[LAK on r²SCAN geometries] amorphous In-Ga-Zn oxide (In:Ga:Zn = 2:1:3), H atom (neighbours Zn at 1.70 Å (which has 4 O), In at 2.02 Å (5 O); nearest O at 2.28 and 2.49 Å) with the most spin in its sphere at interstitial H (charge 0; as H on metal; nearest metals Zn at 1.7 Å, In at 2.0 Å, Zn at 2.8 Å, Zn at 2.9 Å and Zn at 3.0 Å) (remark: a learned potential made the glass; the structure isn't a minimum in HSE06; this form is never the stable one in HSE06): isotropic part of the ¹H hyperfine tensor = 672 MHz, principal ¹H hyperfine coupling constant of least magnitude = 670 MHz, ¹H hyperfine interaction along the principal axis of second-strongest coupling = 671 MHz, strongest principal hyperfine coupling to the hydrogen-1 nucleus = 676 MHz
[DFT-r2SCAN] amorphous indium gallium zinc oxide with an atomic ratio of In:Ga:Zn = 1:3:2, H atom (neighbours Zn at 1.94 Å (which has 4 O), In at 2.17 Å (5 O); nearest O at 2.21 and 2.25 Å) with the most spin in its sphere at interstitial H (charge 0; as H on metal; nearest metals Zn at 1.9 Å, In at 2.2 Å, Ga at 2.2 Å, Ga at 3.1 Å and Ga at 3.3 Å) (remark: a learned potential made the glass; the structure isn't a minimum in HSE06; this form is never the stable one in HSE06): isotropic part of the ¹H hyperfine tensor = 1025 MHz, principal ¹H hyperfine coupling constant of least magnitude = 1021 MHz, ¹H hyperfine interaction along the principal axis of second-strongest coupling = 1026 MHz, strongest principal hyperfine coupling to the hydrogen-1 nucleus = 1028 MHz
[DFT-r2SCAN] amorphous indium gallium zinc oxide with an atomic ratio of In:Ga:Zn = 1:1:2, H atom (neighbours Zn at 1.76 Å (which has 4 O); nearest O at 2.31 and 2.54 Å) with the most spin in its sphere at interstitial H (charge 0; as H on metal; nearest metals Zn at 1.8 Å, Zn at 2.4 Å, Zn at 2.4 Å, Zn at 2.7 Å and Zn at 3.1 Å) (remark: a learned potential made the glass; this form is never the stable one in HSE06): isotropic part of the ¹H hyperfine tensor = 955 MHz, principal ¹H hyperfine coupling constant of least magnitude = 953 MHz, ¹H hyperfine interaction along the principal axis of second-strongest coupling = 955 MHz, strongest principal hyperfine coupling to the hydrogen-1 nucleus = 956 MHz
[LAK on r²SCAN geometries] low-density non-crystalline InGaZnO4 (mass density 4.75 g/cm³), H atom (neighbours In at 2.18 Å (which has 5 O); nearest O at 2.67 and 2.68 Å; H at 0.884 Å) at an O vacancy holding two H (charge +1; as H2; the missing O was bonded to 2 In, 1 Ga and 1 Zn; nearest metals Zn at 2.2 Å, Ga at 2.3 Å, In at 2.6 Å, In at 2.6 Å and Ga at 3.2 Å) (remark: not checked against measurements; a learned potential made the glass; this form is never the stable one in HSE06): isotropic part of the ¹H hyperfine tensor = 264 MHz, principal ¹H hyperfine coupling constant of least magnitude = 257 MHz, ¹H hyperfine interaction along the principal axis of second-strongest coupling = 260 MHz, strongest principal hyperfine coupling to the hydrogen-1 nucleus = 274 MHz
[HSE06 on r²SCAN geometries] amorphous Ga-Zn oxide (Ga:Zn = 2:1), H atom (neighbours Ga at 1.56 Å (which has 3 O), Zn at 1.95 Å (4 O); nearest O at 2.40 and 2.62 Å) at an O vacancy holding one H (charge 0; as H on metal; the missing O was bonded to 2 Ga and 1 Zn; nearest metals Zn at 1.6 Å, Ga at 1.9 Å, Ga at 2.2 Å, Zn at 3.3 Å and Zn at 3.6 Å) (remark: not checked against measurements; a learned potential made the glass; this form is never the stable one in HSE06): isotropic part of the ¹H hyperfine tensor = 5.5 MHz, principal ¹H hyperfine coupling constant of least magnitude = 3.9 MHz, ¹H hyperfine interaction along the principal axis of second-strongest coupling = 4.6 MHz, strongest principal hyperfine coupling to the hydrogen-1 nucleus = 7.9 MHz
[LAK on r²SCAN geometries] amorphous Ga-Zn oxide (Ga:Zn = 1:2), H atom (neighbours Zn at 1.66 Å (which has 3 O), Zn at 1.70 Å (3 O); nearest O at 2.62 and 2.67 Å) at an O vacancy holding one H (charge 0; as H on metal; the missing O was bonded to 4 Zn; nearest metals Zn at 1.7 Å, Zn at 2.0 Å, Zn at 2.3 Å, Zn at 2.7 Å and Zn at 3.2 Å) (remark: not checked against measurements; a learned potential made the glass; it may ionize in a larger cell; this form is never the stable one in HSE06): isotropic part of the ¹H hyperfine tensor = 4.8 MHz, principal ¹H hyperfine coupling constant of least magnitude = 3.7 MHz, ¹H hyperfine interaction along the principal axis of second-strongest coupling = 3.8 MHz, strongest principal hyperfine coupling to the hydrogen-1 nucleus = 6.9 MHz
[HSE06 on r²SCAN geometries] amorphous In-Ga oxide (In:Ga = 1:2), H atom (neighbours In at 1.93 Å (which has 4 O), In at 2.03 Å (4 O); nearest O at 2.77 and 2.79 Å) at an O vacancy holding one H (charge 0; as H on metal; the missing O was bonded to 2 In and 1 Ga; nearest metals In at 1.8 Å, Ga at 1.9 Å, In at 2.4 Å, Ga at 3.2 Å and Ga at 3.3 Å) (remark: not checked against measurements; a learned potential made the glass; it may ionize in a larger cell; this form is never the stable one in HSE06): isotropic part of the ¹H hyperfine tensor = 162 MHz, principal ¹H hyperfine coupling constant of least magnitude = 152 MHz, ¹H hyperfine interaction along the principal axis of second-strongest coupling = 155 MHz, strongest principal hyperfine coupling to the hydrogen-1 nucleus = 179 MHz
[DFT-r2SCAN] amorphous In-Ga-Zn oxide (In:Ga:Zn = 1:3:6), H atom (neighbours Zn at 1.82 Å (which has 3 O), Ga at 1.85 Å (4 O), In at 2.05 Å (5 O); nearest O at 2.44 and 2.51 Å) at an O vacancy holding one H (charge 0; as H on metal; the missing O was bonded to 1 In, 1 Ga and 2 Zn; nearest metals Zn at 1.7 Å, Zn at 1.9 Å, Ga at 2.2 Å, In at 2.3 Å and Zn at 2.8 Å) (remark: not checked against measurements; a learned potential made the glass; it may ionize in a larger cell; this form is never the stable one in HSE06): isotropic part of the ¹H hyperfine tensor = 115 MHz, principal ¹H hyperfine coupling constant of least magnitude = 106 MHz, ¹H hyperfine interaction along the principal axis of second-strongest coupling = 110 MHz, strongest principal hyperfine coupling to the hydrogen-1 nucleus = 128 MHz
[HSE06 on r²SCAN geometries] amorphous indium gallium zinc oxide with an atomic ratio of In:Ga:Zn = 5:1:3, H atom (neighbours Zn at 1.74 Å (which has 5 O); nearest O at 2.42 and 2.48 Å) with the most spin in its sphere at interstitial H (charge 0; as H on metal; nearest metals Zn at 1.7 Å, In at 2.7 Å, In at 2.9 Å, Zn at 2.9 Å and In at 3.5 Å) (remark: a learned potential made the glass; the structure isn't a minimum in HSE06; this form is never the stable one in HSE06): isotropic part of the ¹H hyperfine tensor = 1081 MHz, principal ¹H hyperfine coupling constant of least magnitude = 1078 MHz, ¹H hyperfine interaction along the principal axis of second-strongest coupling = 1081 MHz, strongest principal hyperfine coupling to the hydrogen-1 nucleus = 1083 MHz
[DFT-r2SCAN] non-crystalline In-Zn oxide of metal composition In:Zn = 1:3, H atom (neighbours Zn at 1.71 Å (which has 4 O), Zn at 2.13 Å (4 O); nearest O at 2.48 and 2.51 Å) with the most spin in its sphere at interstitial H (charge 0; as H on metal; nearest metals Zn at 1.7 Å, Zn at 2.1 Å, Zn at 2.5 Å, Zn at 2.8 Å and Zn at 3.1 Å) (remark: a learned potential made the glass; the structure isn't a minimum in HSE06; this form is never the stable one in HSE06): isotropic part of the ¹H hyperfine tensor = 783 MHz, principal ¹H hyperfine coupling constant of least magnitude = 781 MHz, ¹H hyperfine interaction along the principal axis of second-strongest coupling = 783 MHz, strongest principal hyperfine coupling to the hydrogen-1 nucleus = 784 MHz
[DFT-r2SCAN] amorphous indium gallium zinc oxide with an atomic ratio of In:Ga:Zn = 2:3:1, H atom (neighbours Ga at 1.63 Å (which has 3 O), In at 2.07 Å (4 O); nearest O at 2.61 and 2.69 Å) at an O vacancy holding one H (charge 0; as H on metal; the missing O was bonded to 1 In and 2 Ga; nearest metals Ga at 1.9 Å, In at 1.9 Å, Ga at 2.1 Å, Ga at 3.1 Å and Ga at 3.6 Å) (remark: not checked against measurements; a learned potential made the glass; this form is never the stable one in HSE06): isotropic part of the ¹H hyperfine tensor = 96 MHz, principal ¹H hyperfine coupling constant of least magnitude = 84.0 MHz, ¹H hyperfine interaction along the principal axis of second-strongest coupling = 85.0 MHz, strongest principal hyperfine coupling to the hydrogen-1 nucleus = 118 MHz
[LAK on r²SCAN geometries] amorphous indium gallium zinc oxide with an atomic ratio of In:Ga:Zn = 4:1:1, H atom (neighbours Zn at 1.74 Å (which has 4 O), In at 2.08 Å (5 O), In at 2.09 Å (5 O); nearest O at 2.58 and 2.72 Å) at an O vacancy holding one H (charge 0; as H on metal; the missing O was bonded to 3 In and 1 Zn; nearest metals Zn at 1.6 Å, In at 2.1 Å, In at 2.2 Å, In at 3.6 Å and In at 3.6 Å) (remark: not checked against measurements; a learned potential made the glass; this form is never the stable one in HSE06): isotropic part of the ¹H hyperfine tensor = 6.6 MHz, principal ¹H hyperfine coupling constant of least magnitude = 5.8 MHz, ¹H hyperfine interaction along the principal axis of second-strongest coupling = 6.1 MHz, strongest principal hyperfine coupling to the hydrogen-1 nucleus = 7.9 MHz
[LAK on r²SCAN geometries] amorphous indium gallium zinc oxide with an atomic ratio of In:Ga:Zn = 1:4:1, H atom (neighbours Ga at 1.57 Å (which has 4 O); nearest O at 2.47 and 2.63 Å) at an O vacancy holding one H (charge 0; as H on metal; the missing O was bonded to 2 Ga; nearest metals Ga at 1.8 Å, Ga at 2.5 Å, Zn at 2.7 Å, Ga at 2.8 Å and Zn at 3.0 Å) (remark: not checked against measurements; a learned potential made the glass; this form is never the stable one in HSE06): isotropic part of the ¹H hyperfine tensor = 7.2 MHz, principal ¹H hyperfine coupling constant of least magnitude = 5.5 MHz, ¹H hyperfine interaction along the principal axis of second-strongest coupling = 5.7 MHz, strongest principal hyperfine coupling to the hydrogen-1 nucleus = 10.2 MHz
[LAK on r²SCAN geometries] amorphous Ga-Zn oxide (Ga:Zn = 1:1), H that isn't a hydroxyl's at an O vacancy holding one H (charge 0; with one electron trapped on metals) (remark: not checked against measurements; a learned potential made the glass; such forms are almost never the stable ones; some sites may ionize in a larger cell): isotropic ¹H hyperfine coupling (mean over the 5 sites where it's bonded to 2 Zn) = 28 MHz
[HSE06 on r²SCAN geometries] non-crystalline Ga-Zn oxide of metal composition Ga:Zn = 1:5, H that isn't a hydroxyl's at interstitial H (charge 0; with a neutral H atom or a hole on O) (remark: a learned potential made the glass; such forms are almost never the stable ones; some sites aren't minima in HSE06; some sites ionize in HSE06): mean ¹H A_iso over 9 sites = 658 MHz, minimum isotropic ¹H HFCC across 9 sites = 461 MHz, maximum isotropic hfc constant for ¹H (9 sites) = 829 MHz, standard deviation (1σ) of the ¹H isotropic hyperfine coupling constant over 9 sites = 135 MHz
[DFT-r2SCAN] amorphous In-Ga-Zn oxide (In:Ga:Zn = 3:1:2), H atom (neighbours Zn at 1.84 Å (which has 4 O), In at 2.31 Å (5 O); nearest O at 2.17 and 2.40 Å) with the most spin in its sphere at interstitial H (charge 0; as H on metal; nearest metals Zn at 1.8 Å, In at 2.3 Å, In at 2.8 Å, Zn at 3.0 Å and Ga at 3.1 Å) (remark: a learned potential made the glass; the structure isn't a minimum in HSE06; this form is never the stable one in HSE06): isotropic part of the ¹H hyperfine tensor = 1025 MHz, principal ¹H hyperfine coupling constant of least magnitude = 1021 MHz, ¹H hyperfine interaction along the principal axis of second-strongest coupling = 1024 MHz, strongest principal hyperfine coupling to the hydrogen-1 nucleus = 1029 MHz
[HSE06 on r²SCAN geometries] amorphous indium gallium zinc oxide with an atomic ratio of In:Ga:Zn = 3:2:1, H atom (neighbours Zn at 1.74 Å (which has 3 O), Ga at 1.76 Å (4 O); nearest O at 2.54 and 2.63 Å) at an O vacancy holding one H (charge 0; as H on metal; the missing O was bonded to 1 In, 1 Ga and 1 Zn; nearest metals Ga at 1.9 Å, In at 2.0 Å, Zn at 2.3 Å, In at 2.8 Å and Ga at 3.0 Å) (remark: not checked against measurements; a learned potential made the glass; it may ionize in a larger cell; this form is never the stable one in HSE06): isotropic part of the ¹H hyperfine tensor = 41.2 MHz, principal ¹H hyperfine coupling constant of least magnitude = 35.5 MHz, ¹H hyperfine interaction along the principal axis of second-strongest coupling = 36.5 MHz, strongest principal hyperfine coupling to the hydrogen-1 nucleus = 51.6 MHz
[HSE06 on r²SCAN geometries] amorphous In-Ga-Zn oxide (In:Ga:Zn = 5:1:6), H atom (neighbours Zn at 1.59 Å (which has 3 O), Zn at 1.70 Å (3 O); nearest O at 2.48 and 2.75 Å) at an O vacancy holding one H (charge 0; as H on metal; the missing O was bonded to 3 In and 1 Zn; nearest metals Zn at 1.9 Å, In at 2.5 Å, Zn at 2.6 Å, In at 2.6 Å and In at 2.8 Å) (remark: not checked against measurements; a learned potential made the glass; the structure isn't a minimum in HSE06; it may ionize in a larger cell; this form is never the stable one in HSE06): isotropic part of the ¹H hyperfine tensor = 8.8 MHz, principal ¹H hyperfine coupling constant of least magnitude = 7.8 MHz, ¹H hyperfine interaction along the principal axis of second-strongest coupling = 8.3 MHz, strongest principal hyperfine coupling to the hydrogen-1 nucleus = 10.3 MHz
[LAK on r²SCAN geometries] amorphous indium gallium zinc oxide with an atomic ratio of In:Ga:Zn = 1:1:4, H atom (neighbours Zn at 1.72 Å (which has 3 O), Zn at 1.76 Å (4 O); nearest O at 2.41 and 2.44 Å) at interstitial H (charge 0; as H on metal; nearest metals Zn at 1.7 Å, Zn at 1.8 Å, Ga at 3.1 Å, Ga at 3.2 Å and Zn at 3.7 Å) (remark: a learned potential made the glass; the structure isn't a minimum in HSE06; this form is never the stable one in HSE06): isotropic part of the ¹H hyperfine tensor = 617 MHz, principal ¹H hyperfine coupling constant of least magnitude = 615 MHz, ¹H hyperfine interaction along the principal axis of second-strongest coupling = 616 MHz, strongest principal hyperfine coupling to the hydrogen-1 nucleus = 620 MHz
[DFT-r2SCAN] non-crystalline In-Zn oxide of metal composition In:Zn = 1:1, H atom (neighbours Zn at 1.63 Å (which has 3 O), Zn at 1.87 Å (4 O), In at 2.42 Å (5 O); nearest O at 2.20 and 2.65 Å) at interstitial H (charge 0; as H on metal; nearest metals Zn at 1.6 Å, Zn at 1.9 Å, In at 2.4 Å, Zn at 3.1 Å and Zn at 3.2 Å) (remark: a learned potential made the glass; the structure isn't a minimum in HSE06; this form is never the stable one in HSE06): isotropic part of the ¹H hyperfine tensor = 454 MHz, principal ¹H hyperfine coupling constant of least magnitude = 453 MHz, ¹H hyperfine interaction along the principal axis of second-strongest coupling = 454 MHz, strongest principal hyperfine coupling to the hydrogen-1 nucleus = 456 MHz
[LAK on r²SCAN geometries] non-crystalline In-Ga oxide of metal composition In:Ga = 1:1, H atom (no metal; nearest O at 2.08 and 2.45 Å; H at 0.760 Å) at an O vacancy holding two H (charge +1; as H2; the missing O was bonded to 1 In and 2 Ga; nearest metals Ga at 1.8 Å, In at 2.1 Å, Ga at 3.0 Å, Ga at 3.0 Å and Ga at 3.2 Å) (remark: not checked against measurements; a learned potential made the glass; it may ionize in a larger cell; this form is never the stable one in HSE06): isotropic part of the ¹H hyperfine tensor = 76.6 MHz, principal ¹H hyperfine coupling constant of least magnitude = 74.7 MHz, ¹H hyperfine interaction along the principal axis of second-strongest coupling = 75.6 MHz, strongest principal hyperfine coupling to the hydrogen-1 nucleus = 79.6 MHz
[HSE06 on r²SCAN geometries] non-crystalline Ga-Zn oxide of metal composition Ga:Zn = 5:1, H atom (neighbours Ga at 1.67 Å (which has 4 O), Ga at 1.94 Å (4 O); nearest O at 2.43 and 2.52 Å) at an O vacancy holding two H (charge +1; as one H on metal and a hydroxyl; the missing O was bonded to 3 Ga; nearest metals Ga at 1.8 Å, Ga at 1.9 Å, Ga at 2.3 Å, Zn at 2.8 Å and Ga at 3.0 Å) (remark: not checked against measurements; a learned potential made the glass; this form is never the stable one in HSE06): isotropic part of the ¹H hyperfine tensor = 17.8 MHz, principal ¹H hyperfine coupling constant of least magnitude = 14.6 MHz, ¹H hyperfine interaction along the principal axis of second-strongest coupling = 15.3 MHz, strongest principal hyperfine coupling to the hydrogen-1 nucleus = 23.4 MHz
[LAK on r²SCAN geometries] amorphous indium gallium zinc oxide with an atomic ratio of In:Ga:Zn = 3:1:1, H atom (neighbours Ga at 1.58 Å (which has 3 O), In at 2.23 Å (4 O); nearest O at 2.29 and 2.47 Å) at an O vacancy holding one H (charge 0; as H on metal; the missing O was bonded to 2 In, 1 Ga and 1 Zn; nearest metals In at 2.0 Å, In at 2.1 Å, In at 2.5 Å, Zn at 2.6 Å and Ga at 3.2 Å) (remark: not checked against measurements; a learned potential made the glass; this form is never the stable one in HSE06): isotropic part of the ¹H hyperfine tensor = 45.3 MHz, principal ¹H hyperfine coupling constant of least magnitude = 43.6 MHz, ¹H hyperfine interaction along the principal axis of second-strongest coupling = 45.2 MHz, strongest principal hyperfine coupling to the hydrogen-1 nucleus = 47.2 MHz
[DFT-r2SCAN] amorphous Ga2O3, H atom (nearest O at 0.979 and 2.42 Å; its O has Ga at 2.11 Å (which has 5 O), Ga at 2.13 Å (5 O), Ga at 2.24 Å (6 O)) at interstitial H (charge 0; as a hydroxyl; nearest metals Ga at 2.2 Å, Ga at 2.6 Å, Ga at 2.7 Å, Ga at 2.7 Å and Ga at 2.7 Å) (remark: not checked against measurements; a learned potential made the glass; this form is never the stable one in HSE06): isotropic part of the ¹H hyperfine tensor = -18.8 MHz, principal ¹H hyperfine coupling constant of least magnitude = 17.5 MHz, ¹H hyperfine interaction along the principal axis of second-strongest coupling = -33.8 MHz, strongest principal hyperfine coupling to the hydrogen-1 nucleus = -40.2 MHz